{"compound": "Ge₂Bi₂Se₅", "space_group": "Cm", "system": "(010) surface, film thickness 11.5 Å", "method": "r2SCAN+rVV10", "electron affinity (EA) [eV]": 3.8}
{"compound": "Co₂Ni₄Cu₃Pt", "space_group": "C2", "method": "PBEsol", "D(E) averaged from about 0.4 eV below to about 0.4 eV above E_F [states/eV per atom]": 1.176, "spin polarization near the Fermi level [%]": -49.73, "maximum spin magnetic moment on a single atom [Bohr magnetons]": 1.684, "CoNi₂Cu₂–CoNi₂Pt₂ mixing energy (Imm2 endmembers as reference) [meV per atom]": -8.223}
{"compound": "TiAlN", "space_group": "I-4m2", "system": "neutral Al monovacancy (V_Al), 30-atom cell, μ_i = μ_i(pure element)", "method": "r2SCAN", "E_f [eV]": 0.8}
{"compound": "Ni₂AuCuSn₄", "space_group": "P-3m1", "system": "(10-10) surface, film thickness 3.5 Å", "method": "GAM", "remark": "doubtful: it includes the strain energy of another functional's geometry", "surface energy σ [J/m²]": 0.6}